DFT results

HSE06 on r2SCAN geometries run on amorphous In-Ga mixed oxide with a molar In-to-Ga ratio of 1:2, O atom (bonded to 2 In and 2 Ga; 3.81 Å from the defect) at an O vacancy with two H 3.5 and 4.1 Å away (charge 0; as two H on metals; the missing O was bonded to 1 In and 2 Ga; the metals nearest to the vacant site are Ga at 2.0 Å, In at 2.0 Å, Ga at 2.3 Å, In at 3.0 Å and In at 3.5 Å) (remark: such values missed their lab check; a learned potential made the glass) finished: ¹⁷O QCC (C_Q) = 0.97 MHz
PBEsol ΔSCF on r2SCAN+rVV10 geometries run on hydroxylated monoclinic HfO2(-111) surface (2.3 terminal OH/nm², 2.3 bridging OH/nm²), surface Hf atom (bonded to 6 O, and to N of the adsorbate; 2.0 Å below the adsorbate-free surface's top heavy atom) beside intact adsorbed SiH2(NMe2)2, coverage 0.76 per nm² (remark: its lab check passed, but had no case like this; a bond of the surface opens; less sure for a transition metal in a compound) finished: ΔBE(Hf 4f7/2) vs. the substrate peak = 0.35 eV
DFT-r2SCAN run on amorphous InGaZnO4, Zn atom (neighbours O at 1.86, 1.97 and 2.12 Å; H at 1.78 Å; nearest metal In at 3.02 Å; 1.78 Å from the defect) at an O vacancy holding one H (charge 0; as H on metal; the missing O was bonded to 1 In, 1 Ga and 2 Zn; nearest metals Ga at 2.0 Å, Zn at 2.2 Å, In at 2.3 Å, Zn at 2.4 Å and In at 3.5 Å) (remark: a learned potential made the glass; it may ionize in a larger cell; this form is never the stable one in HSE06) finished: N_s↑ − N_s↓ in the atom's PAW sphere = 0.003 electrons, p component of the local spin magnetization in the PAW sphere = 0.006 electrons, d-orbital spin population in the atom's PAW sphere = 0.003 electrons
HSE06 ΔSCF on r2SCAN geometries run on ordered Hf0.5Zr0.5O2 (space group Pc), substitutional gallium impurity at the hafnium site adjacent to a substitutional gallium impurity at the hafnium site (Ga(Hf)–Ga(Hf)), polar orthorhombic phase, Hf and Zr in alternate (001) planes, charge -2, atom: Ga with 6 O at 1.92 to 2.26 Å, part of the defect (remark: such values missed their lab check, which had only other elements) finished: Ga 2p core-level shift with respect to Ga_Hf in the -1 charge state = -0.45 eV
DFT-HSE06 run on zinc-blende gallium(III) phosphide, substitutional tungsten impurity at the gallium site (W(Ga)), charge +1, spin 1, about Td symmetry, nucleus: Ga with 4 P at 2.36 to 2.37 Å, 7.71 Å from the atom with the most spin, mean of 12 alike (remark: the isotropic part lacks core polarization) finished: ⁶⁹Ga A-tensor eigenvalue of least magnitude = 1.95 MHz, ⁶⁹Ga principal hyperfine coupling constant (second largest in magnitude) = 1.95 MHz, gallium-69 hyperfine parameter along the principal axis of strongest coupling = 2.52 MHz
DFT-HSE06 run on ordered PbZr0.5Ti0.5O3 (space group R3m), substitutional beryllium impurity at the zirconium site (Be(Zr)) (remark: the host's gap is unsure) finished: transition level (0/-2) above E_v = 0.53 eV, transition level (0/-2) below E_c = 3.38 eV
DFT-HSE06 run on near-interfacial O_i defect in the Al2O3-on-4H-SiC(0001) structure, 5.2 Å into the amorphous Al2O3 from interface 2, the C face, (000-1), of 4H-SiC against Al2O3, bonded to 2 Al at charge 0, bonded to 3 Al at charge -2 (remark: one site in one model; one charge is only metastable; its depth differs with its charge; this method missed its lab check) finished: (-1/-2) charge transition level above the VBM of 4H-SiC = -0.43 eV, E_CBM − ε(-1/-2) in 4H-SiC = 3.57 eV, thermodynamic transition level ε(-1/-2) relative to the valence band maximum of amorphous Al2O3 = 1.54 eV, E_c − E(-1/-2), amorphous Al2O3 = 3.90 eV
optB88-vdW//rev-vdW-DF2 run on the reaction CH3CH2I* → CH2CH2I* + H* on Ru(0001) precovered with 4.9 I per nm², 1.02 nm² cell (remark: not checked against measurements; an adsorbed state may be short-lived) finished: reaction energy E_rxn, non-interacting separate adsorbates = 0.59 eV
DFT-r2SCAN run on Pt-Al compound PtAl (space group P2_13), free-standing 1.22 nm thick (100) film, 10 atomic layers, both faces Al/Pt-terminated and cut 0.92 Å above the next Al/Pt layer, with 4.2 H atoms/nm² adsorbed in an ordered layer on the top face, 300 K, current along the less conductive in-plane <100> axis, by projection on atomic spheres finished: fraction of the ballistic conductance carried by layer 6 from the top (Al/Pt) = 7.9 %, fraction of the ballistic conductance carried by layer 7 from the top (Al/Pt) = 9.0 %, fraction of the ballistic conductance carried by layer 8 from the top (Al/Pt) = 7.9 %, fraction of the ballistic conductance carried by layer 9 from the top (Al/Pt) = 12.2 %, fraction of the ballistic conductance carried by layer 10 from the top (Al/Pt) = 12.1 %
r2SCAN ΔSCF run on corundum (aluminium oxide), substitutional silicon impurity at the aluminum site adjacent to a substitutional zinc impurity at the aluminum site (Si(Al)–Zn(Al)), charge 0, atom: Si with 6 O at 1.82 Å, part of the defect (remark: such values missed their lab check; the frozen core may make Si's shifts 10 to 20% too large) finished: Si 2p core-level shift with respect to Si_Al in the +1 charge state = -0.62 eV, initial-state contribution to the Si 2p core-level shift relative to substitutional Si on the Al site in charge state +1 = -0.62 eV, final-state contribution to the Si 2p core-level shift relative to Si on the Al site in charge state +1 = 0.00 eV
optB88-vdW//rev-vdW-DF2 run on reaction MoO2F2(g) + 1/3 CH3CH(CH3)OH(g) → Mo(s) + CO2(g) + 1/3 H2O(g) + 2 HF(g) (remark: this method missed its lab check, putting depositions too far uphill) finished: electronic energy change of the reaction, ΔE = 1.95 eV, ΔG_rxn (200 °C, each gas at 1 bar) = 0.69 eV, ΔG_rxn (300 °C, each gas at 1 bar) = 0.44 eV, ΔG_rxn (400 °C, each gas at 1 bar) = 0.19 eV
HSE06-D3(BJ) on r2SCAN+rVV10 geometries run on AbC/AbC-stacked SnSSe over PtSe2 (S, Sn and Se planes from the bottom up), sites lettered from the bottom, anions in capitals, strained to a common lattice (remark: not checked against measurements) finished: potential step (top vacuum minus bottom vacuum) = 372.5 mV
LAK on r2SCAN geometries run on amorphous In-Zn mixed oxide with a molar In-to-Zn ratio of 1:3, O atom (bonded to 4 Zn at 1.93 to 2.07 Å) (the lower in coupling of 2 such), defect-free, quenched sample 5 (remark: such values missed their lab check; a learned potential made the glass) finished: ¹⁷O QCC (C_Q) = -1.64 MHz
PBEsol on HSE06 geometries run on rutile stannic oxide (space group P4_2/mnm), substitutional zinc impurity at the tin site (Zn(Sn)), charge -1, spin 1/2, about Cs symmetry, nucleus: Sn with 6 O at 2.02 to 2.09 Å, 4.82 Å from the atom with the most spin, mean of 2 alike (remark: the isotropic part lacks core polarization) finished: a_iso(¹¹⁹Sn) = 34.8 MHz, anisotropic part (A∥ − a)/2 of the ¹¹⁹Sn hyperfine interaction = -0.22 MHz
r2SCAN ΔSCF on HSE06 geometries run on amorphous SiO2 film on amorphous InGaZnO4, O atom (bonded to 1 Si at 1.64 Å and 2 In at 2.13 to 2.34 Å; 2.8 Å from the defect's centre; 0.1 Å into the amorphous SiO2 from the interface) at an O vacancy with added NH (charge 0; 1.6 Å into the amorphous InGaZnO4 from the interface) in a stack (remark: atoms' shifts narrowly missed their lab check; one small model of the interface; includes this model's interface dipole) finished: O 1s CLS vs. mean BE inside defect-free a-InGaZnO4 = 0.95 eV
r2SCAN+rVV10 run on hydroxylated α-cristobalite SiO2(101) (single silanols, 4.9 OH/nm²), band of the rock of CH3 bonded to N (mixed with the antisymmetric N-C stretch of CH3 bonded to N; the 3rd highest in wavenumber of 3 such; 6 modes per cell) at the reacting site after the step Mg-O-H* + Hf(NMe2)4 → Mg-O-Hf(NMe2)3* + HNMe2 (earlier: MgCp2 binds at O-H and loses Cp as CpH, then H2O replaces the grafted group's Cp with OH, releasing CpH), 1.6 nm² cell (remark: not checked against measurements; the product may have lower forms) finished: IR intensity per cell from the dynamic dipole normal to the surface = 7.4 km/mol
r2SCAN+rVV10 on rev-vdW-DF2 geometries run on clean h-La2O3(0001) surface, ordered monolayer of the sulfonic acid C10H5F17O3S (R-SO3H → RSO3* + H*, R = 1H,1H,2H,2H-perfluorodecyl, H* on a surface anion), 2.99 molecules per nm², 2 per cell (remark: not checked against measurements; includes a rearrangement of the surface) finished: per-molecule reaction energy ΔE_r (from the uncoated surface and gaseous reactant, ΔE_r < 0 favorable) = -3.67 eV
rev-vdW-DF2 run on gaseous AlC5H15N2 in the saturated vapor over solid Al2(NMe2)4(Me)2, molecular crystal, space group P21/c, 4 formula units per primitive cell, hypothetical packing copied from the Ga analogue, an ordered model of a disordered crystal (remark: this method missed its lab check on differences between like compounds; melting and decomposition are ignored; this method overstates metal-organics' vapor pressures, on average over tenfold; this functional's sublimation energies depend on the pseudopotentials) finished: mole fraction in the saturated vapor at a total pressure of 1 Torr = 7.7e-07
DFT-r2SCAN run on titanium diboride (space group P6/mmm), AlB2-type structure, in shear on (0001) along [2-1-10], other stresses relaxed finished: stored elastic energy under 21% shear deformation = 270.5 meV/atom, stored elastic energy under 24.5% shear deformation = 351.7 meV/atom, stored elastic energy under 28% shear deformation = 436.8 meV/atom, stored elastic energy under 31.5% shear deformation = 522.8 meV/atom, stored elastic energy under 35% shear deformation = 607.5 meV/atom, stored elastic energy under 38.5% shear deformation = 689.5 meV/atom
PBE0-D3(BJ)/SMD//B3LYP-D4 run on reaction Si(OH)3-Si(SiH3)3 + H2O (Si-Si cleavage, aqueous, Si cluster model), 3 further explicit waters, in pure water, associative path (remark: this method missed its lab check) finished: Δ‡G at 25 °C (greatest increase from the reactants or any preceding local minimum) = 65.4 kJ mol⁻¹, log10 of the per-bond transition state theory rate in s⁻¹ at 25 °C in pure H2O = 1.3
DFT-r2SCAN run on titanium monosilicide (space group Pnma), substitutional germanium impurity at the silicon site (Ge(Si)), rich limits set by the pure elements or spontaneous vacancies, ignoring other compounds (remark: not checked against measurements) finished: heat of solution of bulk germanium at the Ti-rich limit = -1.21 eV, heat of solution of bulk germanium at the Si-rich limit = 0.40 eV
RPBE-D3//r2SCAN+rVV10 run on W(NtBu)2(NMe2)2 adsorbed on a free monolayer of WSe2, coverage 0.66 per nm², intact (remark: not checked against measurements) finished: adsorption energy E_ads (negative = exothermic) = -1.00 eV
DFT-r2SCAN run on a-In–Ga–Zn–O with cation ratio In:Ga:Zn = 2:3:1, O atom (bonded to 3 Ga; to 3 Ga and 1 Zn without the defect; 2.23 Å from the defect) at an O vacancy (charge 0; the missing O was bonded to 3 In and 1 Ga; nearest metals In at 1.7 Å, In at 2.3 Å, Ga at 2.5 Å, Ga at 2.8 Å and In at 2.8 Å) (remark: not checked against measurements; a learned potential made the glass; with the core hole its sign may differ) finished: initial-state O 1s core-level binding energy shift relative to the O average in the defect-free film = 0.75 eV, initial-state ΔBE(O 1s) vs. the same atom without the defect = 0.43 eV
r2SCAN+rVV10 run on bare GaN(10-10) surface, Cl atom (bonded to Si, and to Ga of the surface) of intact adsorbed SiMe3Cl, coverage 1.01 per nm² (remark: at best metastable, as a reacted form is lower) finished: internuclear distance of the chlorine-silicon bond = 2.16 angstrom, chlorine–gallium bond distance to the surface = 2.52 angstrom, height above the topmost non-hydrogen atom of the adsorbate-free surface = 2.2 angstrom
DFT-r2SCAN run on zinc-blende gallium(III) arsenide (space group F-43m), substitutional tantalum impurity at the gallium site (Ta(Ga)), net spin 0 μB at charge +2 and 1 μB at charge +1 (remark: from an extrapolated curve; such barriers missed their lab check, and real ones can be far lower) finished: classical barrier to electron trapping by the defect in charge state +2, from configuration-coordinate curves = 1.64 eV
RPBE on rescaled rev-vdW-DF2 geometries run on subsurface interstitial Cl under the Ta(110) surface, 1.6 Cl atoms/nm², most stable site up to 2.15 Å deep (remark: the same calculation in rev-vdW-DF2 missed its lab check on pure metals; a host atom moved far off its site) finished: ΔE_abs = E(host + Cl) + ½ E(H2, gas) − E(host) − E(HCl, gas) = 2.99 eV, relative energy vs. surface Cl = 5.03 eV
DD-RSH-CAM run on ordered Ga0.25Al0.75P (space group P-43m), substitutional barium impurity at the aluminum site (Ba(Al)), an ordered alloy finished: nearest-neighbour Ba–P distance, charge state +2 = 2.95 angstrom, displacement of Ba from the lattice site in charge state +2 = 0.86 angstrom, nearest-neighbour Ba–P distance, charge state +1 = 2.84 angstrom, displacement of Ba from the lattice site in charge state +1 = 0.82 angstrom, nearest-neighbour Ba–P distance, charge state 0 = 2.82 angstrom, displacement of Ba from the lattice site in charge state 0 = 0.70 angstrom
HISS run on wurtzite zinc(II) oxide, substitutional vanadium impurity at the zinc site, net spin 0 μB at charge +3 and 1 μB at charge +2 (remark: such values missed their lab check) finished: structural relaxation energy of the q = +3 state from the atomic positions of the q = +2 state = 1.22 eV, Huang-Rhys parameter for charge state +3, from the relaxed geometry of charge state +2 = 28, effective phonon energy ħΩ in charge state +3, along the +3/+2 configuration coordinate = 40 meV, structural relaxation energy of the q = +2 state from the atomic positions of the q = +3 state = 1.31 eV, Huang-Rhys parameter for charge state +2, from the relaxed geometry of charge state +3 = 31, effective phonon energy ħΩ in charge state +2, along the +3/+2 configuration coordinate = 40 meV
HSE06 ΔSCF run on monoclinic HfO2(001) slab supported on non-crystalline SiO2, Hf atom (bonded to 1 H at 2.06 Å and 7 O at 2.08 to 2.48 Å; bonded to the added H; 4.0 Å into the monoclinic HfO2 from the interface) at interstitial H (charge -1; 4.2 Å into the monoclinic HfO2 from the interface) in a stack (remark: atoms' shifts narrowly missed their lab check; one small model of the interface; the frozen core made Hf's shifts 21% too large in test molecules) finished: Hf 4f binding energy shift with respect to the average peak position within the monoclinic HfO2 without the defect = -0.26 eV
HSE06-D3(BJ) on r2SCAN+rVV10 geometries run on parallel-oriented InS-on-ZrSe2 heterobilayer (GaSe-type InS), AbC-BccB, sites lettered from the bottom, anions in capitals, strained to a common lattice (remark: not checked against measurements; sensitive to the layer spacing, which this method didn't relax) finished: energy relative to AbC AbbA stacking = 25.54 meV per unit cell
PBEsol on r2SCAN+rVV10 geometries run on freestanding (0001)-oriented film of wurtzite AlN (P63mc, 7 cation layers thick), 2×2 cell, with 3 × (OH⁻ added on the positive face and H⁺ added on the negative face), doped with 1 Sc for Al per 33 Å² cell, dopants in the outermost cation layer at the polarization's positive face (remark: not checked against measurements; includes a lasting rearrangement of the host) finished: solution energy (taking up rock-salt ScN and giving off wurtzite AlN) = -0.237 eV per Sc
transition-state theory with Eckart tunneling on PW6B95-D3(BJ)//ωB97X-D3(BJ) run on gas-phase ligand exchange Ti(N(CH3)2)2Cl2 + SiH3N(CH3)2 → Ti(N(CH3)2)3Cl + SiH3Cl (remark: not checked against measurements) finished: log10 k_HPL at 100 °C (k in cm³/molecule/s) = -24.9, log10 k_HPL at 200 °C (k in cm³/molecule/s) = -23.2, log10 k_HPL at 300 °C (k in cm³/molecule/s) = -22.2, log10 k_HPL at 400 °C (k in cm³/molecule/s) = -21.4